Calculated properties

Within r²SCAN+rVV10, Mn2TeSe3 (Pm) is found to have a minimum manganese–selenium bond distance d_min of 2.48 Å and a minimum manganese–tellurium bond distance d_min of 2.69 Å. Within r2SCAN, BaPtAs2 (Cmcm) is found to have a minimum platinum–arsenic bond distance d_min of 2.55 Å and a minimum barium–arsenic bond distance d_min of 3.41 Å. GdB2C2 (P4/mbm) was studied in r2SCAN, where its minimum boron–carbon bond distance d_min equals 1.52 Å and its minimum gadolinium–carbon bond distance d_min equals 2.71 Å. Within r²SCAN+rVV10, LiInBr4 (C2/m) is found to have a minimum indium–bromine bond distance d_min of 2.60 Å and a minimum lithium–bromine bond distance d_min of 2.72 Å. LaMnC (P4/nmm) was studied in r²SCAN+rVV10, where its minimum manganese–carbon bond distance d_min equals 2.04 Å and its minimum lanthanum–carbon bond distance d_min equals 2.83 Å. Within r²SCAN+U+rVV10, Ag2MnCl6 (silver manganese chloride) (R-3) is found to have a minimum manganese–chlorine bond distance d_min of 2.30 Å and a minimum silver–chlorine bond distance d_min of 2.54 Å. Within r²SCAN+rVV10, Y2NBr3 (C2/m) is found to have a minimum yttrium–nitrogen bond distance d_min of 2.23 Å and a minimum yttrium–bromine bond distance d_min of 2.88 Å. Within r2SCAN, Ag2GaBS4 (I-4) is found to have a minimum boron–sulfur bond distance d_min of 1.94 Å, a minimum gallium–sulfur bond distance d_min of 2.29 Å and a minimum silver–sulfur bond distance d_min of 2.52 Å. BiAsS3 (Pnma) was studied in r²SCAN+rVV10, where its minimum arsenic–sulfur bond distance d_min equals 2.32 Å and its minimum bismuth–sulfur bond distance d_min equals 2.64 Å. Within r2SCAN, ZrAl8C7 (zirconium aluminum carbide) (R-3m) is found to have a minimum aluminum–carbon bond distance d_min of 1.91 Å and a minimum zirconium–carbon bond distance d_min of 2.37 Å. Within r²SCAN+U, CaNiP2O7 (P-1) is found to have a minimum phosphorus–oxygen bond distance d_min of 1.50 Å, a minimum nickel–oxygen bond distance d_min of 2.03 Å and a minimum calcium–oxygen bond distance d_min of 2.31 Å. V3PN (Cmcm) was studied in r2SCAN, where its minimum vanadium–nitrogen bond distance d_min equals 1.94 Å and its minimum vanadium–phosphorus bond distance d_min equals 2.34 Å. Within r²SCAN+U, BaMoO3 (barium molybdenum oxide) (P4/mmm) is found to have a minimum molybdenum–oxygen bond distance d_min of 1.98 Å and a minimum barium–oxygen bond distance d_min of 2.86 Å. ordered Mg0.5Cd0.5SiP2 (I-4) was studied in r2SCAN, where its minimum silicon–phosphorus bond distance d_min equals 2.25 Å, its minimum magnesium–phosphorus bond distance d_min equals 2.54 Å and its minimum cadmium–phosphorus bond distance d_min equals 2.57 Å. SrFeP (P4/nmm) was studied in r²SCAN+rVV10, where its minimum iron–phosphorus bond distance d_min equals 2.30 Å and its minimum strontium–phosphorus bond distance d_min equals 3.10 Å. MAX-phase Ti2GaN was studied in r2SCAN, where its minimum titanium–nitrogen bond distance d_min equals 2.08 Å and its minimum titanium–gallium bond distance d_min equals 2.77 Å. Within r²SCAN+rVV10, Y6C2O (C2/m) is found to have a minimum yttrium–carbon bond distance d_min of 2.39 Å and a minimum yttrium–oxygen bond distance d_min of 2.45 Å. Within r2SCAN, Y4Al4O11 (yttrium aluminum oxide) (P1) is found to have a minimum aluminum–oxygen bond distance d_min of 1.88 Å and a minimum yttrium–oxygen bond distance d_min of 2.25 Å. NaPbYO3 (P21/m) was studied in r²SCAN+rVV10, where its minimum yttrium–oxygen bond distance d_min equals 2.25 Å, its minimum lead–oxygen bond distance d_min equals 2.27 Å and its minimum sodium–oxygen bond distance d_min equals 2.40 Å. Sr2MgI6 (C2/m) was studied in r²SCAN+rVV10, where its minimum magnesium–iodine bond distance d_min equals 2.92 Å and its minimum strontium–iodine bond distance d_min equals 3.25 Å. Within r2SCAN, iron dinitride (Pnnm) is found to have a smallest nitrogen–nitrogen separation d_min of 1.33 Å and a minimum iron–nitrogen bond distance d_min of 1.96 Å. Sr2CoTaO6 (Fm-3m) was studied in r2SCAN, where its minimum cobalt–oxygen bond distance d_min equals 1.91 Å, its minimum tantalum–oxygen bond distance d_min equals 1.97 Å and its minimum strontium–oxygen bond distance d_min equals 2.75 Å. Ti2WO6 (P-31m) was studied in r2SCAN, where its minimum tungsten–oxygen bond distance d_min equals 1.98 Å and its minimum titanium–oxygen bond distance d_min equals 1.99 Å. KAgHfTe2Se (P21/m) was studied in r²SCAN+rVV10, where its minimum hafnium–selenium bond distance d_min equals 2.72 Å, its minimum silver–tellurium bond distance d_min equals 2.75 Å and its minimum potassium–selenium bond distance d_min equals 3.35 Å.